compound, space group, case, method, remark, m_e* [m_0]
Cd2ZnCl6, C2/m, -, PBEsol+D3(BJ), -, 0.36
CdCl2, R-3m, "sheet, 1 layer", PBE+D3(BJ), -, 0.47
GaInHgSe₄, C2, -, DFT-r2SCAN, -, 0.13
BaSrCd2As4O14, P1, -, DFT-PBEsol, -, 0.37
Na4CrSO8, Amm2, -, DFT-PBEsol, doubtful, 4.12
Pt₃Ti₃Ge₂Si, P3m1, -, DFT-PBEsol, -, 0.54
Cd₄S₂SeTe, Cm, -, DFT-r2SCAN, -, 0.12
AlCuI₄, C2/m, -, optB86b-vdW, -, 0.58